| Formula | Space group | System | Theory | Remark | Result |
|---|---|---|---|---|---|
| Na-substituted wurtzite Zn₀.₆₇Mg₀.₃₃O, 8.33% on cation sites, with 4.17% of O sites vacant to compensate | - | zero stress, single Zn₂₈Mg₁₆Na₄O₄₆ SQS, homogeneous polarization switching via the nonpolar h-BN-like phase | PBEsol | the same calculation in r2SCAN+rVV10 missed its lab check; real films switch at far lower fields | intrinsic Ec from the steepest slope of the path (forward) 11.4 MV/cm; intrinsic Ec from the steepest slope of the path (backward) 11.0 MV/cm |
| molybdenum hemicarbide | #60 | vacancy-assisted Zr migration, substituting for Mo, with an Mo vacancy partner, cell setting a < c < b, rich conditions bounded by the elemental phases or by spontaneous vacancy formation, other compounds neglected | RPBE on r²SCAN geometries | the same calculation in r2SCAN missed its lab check; diffusion in real samples may be far faster | Q with thermal equilibrium vacancies (Mo-rich limit) 5.00 eV; Q with thermal equilibrium vacancies (C-rich limit) 4.73 eV |
| non-crystalline In-Ga oxide of metal composition In:Ga = 1:2 | - | O atom (neighbours Ga at 2.04 Å (which has 5 O), In at 2.14 Å (5 O), In at 2.26 Å (6 O), In at 2.26 Å (5 O); 2.24 Å from the defect) at an O vacancy (charge +2; the missing O was bonded to 3 In and 1 Ga; nearest metals In at 2.3 Å, In at 2.3 Å, Ga at 2.5 Å, In at 2.9 Å and Ga at 3.6 Å) | HSE06 ΔSCF on r²SCAN geometries | not checked against measurements; a learned potential made the glass; includes a lasting rearrangement of the glass; without the cell's charged background, about 0.2 eV higher per unit of positive charge | O 1s core-level shift (CLS) from the mean O binding energy in the pristine film 0.60 eV |
| wurtzite ZnO, clean (101̄0) surface | - | ordered monolayer of the carboxylic acid C7H6O2 (R-COOH → RCOO* + H*, R = phenyl, H* on a surface anion), grafting density 2.98 molecules/nm², 1 per simulation cell | rev-vdW-DF2 | not checked against measurements | reaction energy per molecule relative to the uncoated surface and gas-phase molecules (negative = favorable) -2.62 eV; ΔE_rxn per unit area (vs uncoated surface + gas, negative if exothermic) -7.8 eV/nm² |
| Ti₅Si₃(0001), Si/Ti-terminated: cyclo[CCCHCHCH]* → cyclo[CCCCHCH]* + H* | - | - | rev-vdW-DF2 | the program warned about an electronic state | C-H bond length in the transition state (breaking bond) 1.68 Å; ν‡ (magnitude of the imaginary frequency, fixed slab) 1094 cm-1; net Bader charge of the adsorbate at the transition state -2.26 e; ZPE(TS) − ZPE(reactant state) -0.17 eV |
| amorphous phase of SrTiO₃ | - | reaction Ti-O + H2 → Ti-H + H-O of one molecule with one Ti-O bond, attack on Ti in one TiO5 unit, breaking a representative 1.99 Å bond to O with 2 Ti and 2 Sr neighbors at 86°, 97° and 101° to that bond | transition-state theory on r²SCAN+rVV10 | not checked against measurements; a learned potential made the glass; other bonds change too; the search is unsure in glasses with a metal; reducing the cations instead may be far more favourable; rough, as the saddle's unstable mode wasn't resolved; no tunnelling or back reaction | log10(r/s⁻¹) for the per-bond rate r at 400 °C and an equilibrium gas pressure of 1 bar -7.5; log10(r/s⁻¹) for the per-bond rate r at 900 °C and an equilibrium gas pressure of 1 bar -1.6 |
| Al(CH₃CH(CH₂)CH₃)3I(a) → Al(CH₃CH(CH₂)CH₃)2I(a) + CH₃CH(CH₂)CH₃(a) on Al-terminated D0_23-type ZrAl₃(110) | - | - | harmonic transition-state theory on rev-vdW-DF2 | this method missed its lab check on barriers; an earlier saddle may be higher; the saddle is mainly another motion than the bond's breaking | log10 of the reverse rate constant in s⁻¹ at 300 °C, per site at unit coverages 2.0 |
| the reaction MoCp(CO)2(NO)* → MoCp(CO)(NO)* + CO* on Mo(110) precovered with 9.1 CO per nm² | - | 1.75 nm² cell | r²SCAN+rVV10//rev-vdW-DF2 | the same calculation in rev-vdW-DF2 missed its lab check on clean surfaces' barriers; an adsorbed state may be short-lived; the barrier may be too high, as the path starts above the reactants' lowest state | activation barrier relative to the adsorbed reactant 1.43 eV |
| polar orthorhombic (Pca21) HfO2 with La on 6.25% of the cation sites and compensating vacancies on 1.56% of the O sites | - | (001) film at 0% biaxial strain, one quasi-random Hf30La2O63 cell, uniform polarization reversal through the tetragonal structure | LDA | not checked against measurements; the tetragonal structure is distorted | ferroelectric switching barrier 68.2 meV per formula unit; energy of the switched state referenced to the as-built state, dopants staying on the same sites 42.4 meV per formula unit; Ps along c (ΔP/2) 49.9 μC cm⁻² |
| amorphous In-Ga oxide (In:Ga = 1:5) | - | O atom (bonded to 1 In and 2 Ga; 3.36 Å from the defect) at interstitial H (charge -1; as a hydroxyl; nearest metals Ga at 2.6 Å, Ga at 2.6 Å, Ga at 2.8 Å, Ga at 2.8 Å and In at 3.0 Å) | r²SCAN | not checked against measurements; a learned potential made the glass; the structure isn't a minimum in HSE06; metals trap two of the electrons, and in HSE06 such forms are almost never as stable as charge +1; includes a lasting rearrangement of the glass; without the cell's charged background, about 0.2 eV higher per unit of positive charge; with the core hole its sign may differ | O 1s binding energy shift in the initial-state approximation, relative to the O mean in the pristine film -0.10 eV; ΔEB(O 1s, initial state) with respect to the same site in the defect-free cell 0.47 eV |
| nonpolar orthorhombic Pbcn polymorph of Hf₀.₅Zr₀.₅O₂ at cation fractions of 3.12% Ge and 3.12% Ti | - | relaxed lattice parameters and positions (zero stress), one Hf₁₅Zr₁₅GeTiO₆₄ SQS, no configurational averaging | HSE06 on r²SCAN+rVV10 geometries | not checked against measurements | theoretical VBM–CBM gap (counting any defect levels) 5.26 eV |
| amorphous SiO2 with 4.1 F per nm² | - | ligand transfer F* + Ga(CH3)3 → CH3* + GaF(CH3)2, which hands CH3 to a top Si atom (originally bonded to 3 O and 1 F), 1.45 nm² cell | ωB97M-V//r²SCAN+rVV10 with a CCSD(T) cluster correction | r2SCAN+rVV10 missed its lab check on barriers; one patch of a glass that a learned potential made; the surface is metastable, as it has a lower form | barrier height measured from the adsorbed state 1.54 eV; relative energy of the transition state, with the separated reactants as zero 0.92 eV; activation energy of the reverse reaction, measured from the adsorbed products 1.33 eV; overall barrier height with desorption, max(Ej − Ei) for state j after state i 1.54 eV |
| (0001)-oriented wurtzite Al₀.₆₇Sc₀.₃₃N between shorted (110)-oriented molybdenum electrodes | - | 8 cation planes thick, ordered alloy with zigzag chains of the rarer cation, bcc Mo strained to fit the film, abrupt single-domain model, with 1/3 N removed and 1/3 O added for each outermost cation at its top interface, polarized away from the top interface | LDA on r²SCAN+rVV10 geometries | not checked against measurements; includes any change in the interface's reconstruction | interface N replacement energy vs. the stoichiometric interface and N₂ and O₂ at 0 K (uncorrected) -2.51 eV per N replaced |
| reaction WCl₅(g) + 5/3 NH₃(g) → W(s) + 5/6 N₂(g) + 5 HCl(g) | - | - | rev-vdW-DF2 | this method missed its lab check, putting depositions too far uphill | reaction energy (electronic) 2.11 eV; thermodynamic driving force as ΔG of reaction at 200 °C, each gas at 1 bar -0.31 eV; thermodynamic driving force as ΔG of reaction at 300 °C, each gas at 1 bar -0.71 eV; thermodynamic driving force as ΔG of reaction at 400 °C, each gas at 1 bar -1.12 eV |
| Ru₃₆W₂₄N₄₀ in the amorphous state | - | rapidly cooled from the liquid state | r²SCAN on PBEsol geometries | a learned potential made the glass | approximate Ru contribution to the projected density of states at the Fermi level 66 %; approximate W contribution to the projected density of states at the Fermi level 26 %; approximate N contribution to the projected density of states at the Fermi level 8 % |
| iridium | #225 | ruthenium impurity atom on the (111) facet, unreconstructed vicinal (332) surface, close-packed B-type steps (triangular microfacet), terrace width 12.5 Å, Ru adatom in an fcc hollow site on the terrace, one per 8.1 Å of step length | PBEsol | - | height h above the ideal (unrelaxed) terrace 1.74 Å; closest Ru-Ir contact 2.39 Å |
| h-BN | P63/mmc | B on N's site next to Si on B's site, at the measured lattice, charge 0, spin 1/2, about Cs symmetry, nucleus: B with 2 B at 1.61 Å and 1 Si at 1.76 Å, part of the defect and with the most spin | HSE06 | in a test radical the isotropic part was over 25% off the all-electron value | isotropic component of the boron-11 hyperfine interaction 242 MHz; ¹¹B anisotropic hyperfine constant b (A∥ = a + 2b) 23.1 MHz |
| carbon | #227 | pair made of the C self-interstitial and B at a substitutional site (Cᵢ–B_{C}), lowest-energy configuration for each charge state | HSE06 | the spin is unsure | ε(0/-1) − E_VBM at ΔV/V = -1.5% (hydrostatic) 2.440 eV; ε(0/-1) − E_VBM at ΔV/V = +1.5% (hydrostatic) 2.341 eV; Ev-referenced 0/-1 charge-state transition energy at -2% biaxial strain in the (001) plane, most favourable orientation 2.121 eV; Ev-referenced 0/-1 charge-state transition energy at +2% biaxial strain in the (001) plane, most favourable orientation 1.943 eV; CTL (0/-1) from the valence band edge at -1% strain, [110] uniaxial loading, most favourable orientation 2.323 eV; CTL (0/-1) from the valence band edge at +1% strain, [110] uniaxial loading, most favourable orientation 2.402 eV |
| O_i near the SiO₂/Al₀.₂₅Ga₀.₇₅N interfaces (polar faces of Al₀.₂₅Ga₀.₇₅N) | - | 0.3 Å into the amorphous SiO2 from interface 2, the N face, (000-1), of Al0.25Ga0.75N against SiO2, bonded to 1 Ga + 1 O + 1 Si at charge +2, bonded to 1 Ga + 1 Si at charge -2 | HSE06 | one site in one model; the defect moves or rebonds away from this site; its depth differs with its charge; this method missed its lab check | U_eff (q = 0) 3.06 eV |
| bare hexagonal La2O3(0001) | - | ordered monolayer of the sulfonic acid C12H26O3S (R-SO3H → RSO3* + H*, R = dodecyl, H* on a surface anion), 4.99 molecules per nm², 2 per cell | rev-vdW-DF2 | this kind of calculation missed its lab check; such tilts were far too large; includes a rearrangement of the surface | average chain tilt angle with respect to the surface normal 40.5 deg |
| Ta adatom on Al-precovered (17.2 per nm²), Al-terminated Al₃Ta(110) | - | slab cell with a surface area of 1.4 nm² | rev-vdW-DF2 | the surface itself rearranges; an adsorbed state may be short-lived | net charge of the adsorbed species by Bader analysis -1.11 e; adsorbate-induced work function change -0.11 eV; wavenumber of the stiffest harmonic adsorbate mode 139 cm-1 |
| Si(100)-(2×1):Cl with one Cl on each dimer atom | - | etch step (*Si)2CCl2 + Cl(g) → (*Si)CCl3 + *Si• (Cl• breaking the C-Si back bond, from the C side; once the site has reacted with 1 Cl2; C in place of the reacting Si atom), 1.18 nm² slab cell | r²SCAN+rVV10 | not checked against measurements; includes the strain of a crowded layer; other bonds change too; without the halogen atom's spin-orbit coupling | product energy with respect to the separated reactants -2.75 eV |
| amorphous In-Ga-Zn-O (In:Ga:Zn = 2:1:3) | - | random O atom, defect-free | LAK with a full core hole on r²SCAN geometries | such values missed their lab check; a learned potential made the glass | centre of gravity of the oxygen K-edge absorption spectrum over 528–548 eV, with 1 eV broadening and calibration to the measured peak of ZnO, averaged across the 5 sites with 2 In, 1 Ga and 1 Zn as bonded neighbours 538.62 eV; centroid of the O K-edge X-ray absorption spectrum from 528 to 548 eV, broadened by 1 eV, aligned to the experimental peak of ZnO and averaged over the 8 O sites coordinated by 2 In and 2 Zn 538.29 eV; centroid of the O K-edge X-ray absorption spectrum from 528 to 548 eV, broadened by 1 eV, aligned to the experimental peak of ZnO and averaged over the 6 O sites coordinated by 3 In and 1 Zn 538.26 eV; centre of gravity of the oxygen K-edge absorption spectrum over 528–548 eV, with 1 eV broadening and calibration to the measured peak of ZnO, averaged across the 4 sites with 1 In, 1 Ga and 1 Zn as bonded neighbours 538.35 eV; centre of gravity of the oxygen K-edge absorption spectrum over 528–548 eV, with 1 eV broadening and calibration to the measured peak of ZnO, averaged across the 11 sites with 1 In, 1 Ga and 2 Zn as bonded neighbours 538.43 eV; centroid of the O K-edge X-ray absorption spectrum from 528 to 548 eV, broadened by 1 eV, aligned to the experimental peak of ZnO and averaged over the 4 O sites coordinated by 1 In and 3 Zn 538.57 eV |
| rutile SnO2 | P42/mnm | Cr on Sn's site, charge +1, spin 1/2, about D2h symmetry, nucleus: Sn with 6 O at 2.05 to 2.14 Å, 3.72 Å from the atom with the most spin, mean of 4 alike | HSE06 | the ground state is unsure | net spin within the atom's Voronoi cell 0.002 electrons; PAW-sphere s spin population of the atom 0.001 electrons; p-orbital spin population in the atom's PAW sphere 0.002 electrons; d-projected spin magnetization within the atom's PAW sphere 0.001 electrons |
| HfO₂, tetragonal, S.G. P42/nmc, cation sites 3.12% La and 3.12% P | - | relaxed lattice parameters and positions (zero stress), one Hf₃₀LaPO₆₄ SQS, no configurational averaging | HSE06 | not checked against measurements; the tetragonal cell is distorted, and is tetragonal only on average | shortest pseudocubic lattice parameter 5.085 Å; second-longest pseudocubic lattice parameter 5.089 Å; longest pseudocubic lattice constant 5.212 Å |
| gas-phase reaction MoH2Cp2 + Si(OCH3)(OSiH3)3 → MoH(CH3O)Cp2 + SiH(OSiH3)3 | - | second reactant: a molecular model of a methoxy group; surface modeled: silica | ωB97M-V//ωB97X-D3(BJ) | - | κ_Eck at 100 °C for the highest-lying TS 1.1; κ_Eck at 200 °C for the highest-lying TS 1; κ_Eck at 300 °C for the highest-lying TS 1; κ_Eck at 400 °C for the highest-lying TS 1 |
| O vacancy with added NH near the interface of Al2O3 on cation-terminated In0.5Ga0.5As(001) | - | In₀.₅Ga₀.₅As side, 0.1 Å from interface 1, i.e. the upper (001) face of In₀.₅Ga₀.₅As with cation termination meeting Al₂O₃ | HISS | one site in one model; includes a wider rearrangement of the stack; not checked against measurements | energy of the passivation reaction with N₂ and H₂ molecules as atom reservoirs, Fermi level at the mid-gap of In₀.₅Ga₀.₅As, exothermic < 0 -0.92 eV; passivation reaction energy (negative if exothermic) from NH3, releasing H2 (Fermi level at mid-gap of In0.5Ga0.5As) 0.30 eV |
| N on O's site in amorphous In-Zn oxide (In:Zn = 1:2) | - | - | HSE06 (relaxed in HSE06) | a learned potential made the glass; not checked against measurements, and a related check on crystals missed | standard deviation over sites of the effective correlation energy U 0.57 eV |
| IrAl | Pm-3m | randomly placed Cl atoms on Ir sites, 11.8 per 100 lattice sites, or 24% of the Ir sites | PBEsol | the lattice partly rebuilt itself on relaxing; a cell changed shape, which a film might not allow; not fully relaxed | RMS atomic displacement from lattice sites 0.67 Å; maximum principal strain of any cell against the equal-volume ideal crystal, uncertainty up to 2 percentage points 6.8 % |
| baddeleyite-type hafnium dioxide | - | pair made of Ta at the Hf position and Sn at the Hf position (TaHf–SnHf), charge 0, spin 1/2, about C1 symmetry, nucleus: O with 3 Hf at 2.10 to 2.21 Å and 1 Sn at 2.36 Å, 2.36 Å from the atom with the most spin | HSE06 | this charge is never the stable one | smallest-magnitude principal value of the ¹⁷O hyperfine tensor -58.6 MHz; ¹⁷O HFC principal value Aii (second largest in magnitude) -58.9 MHz; ¹⁷O principal hyperfine coupling constant (largest in magnitude) -80.1 MHz; core-polarization contribution to the ¹⁷O isotropic hyperfine coupling constant 4.78 MHz |
| non-crystalline Ga-Zn oxide of metal composition Ga:Zn = 2:1 | - | Zn atom (bonded to 5 O; 2.59 Å from the defect) at interstitial H (charge +1; as a hydroxyl; nearest metals Ga at 2.3 Å, Zn at 2.4 Å, Ga at 2.5 Å, Ga at 2.5 Å and Zn at 2.6 Å) | LAK on r²SCAN geometries | such values missed their lab check; a learned potential made the glass | ⁶⁷Zn quadrupole coupling C_Q (eQV_zz/h) 26.7 MHz |
| amorphous In-Ga-Zn-O (In:Ga:Zn = 1:3:6) | - | O atom (bonded to 1 In and 3 Zn; 2.82 Å from the defect) at an O vacancy holding two H (charge 0; as two H on metals; the missing O was bonded to 1 Ga and 3 Zn; nearest metals Ga at 1.6 Å, Zn at 2.1 Å, Zn at 2.2 Å, Zn at 2.7 Å and Zn at 3.4 Å) | LAK on r²SCAN geometries | such values missed their lab check; a learned potential made the glass | ¹⁷O QCC (C_Q) 1.53 MHz |